DFT results

rocksalt-structured AlN with substitutional Cr at a cation fraction of 4.17%, zero stress, one Al46Cr2N48 special quasirandom structure (SQS) by r2SCAN+rVV10 -> mean Bader charge of Al 2.54 e, mean Bader charge of Cr 1.62 e, mean Bader charge of N -2.51 e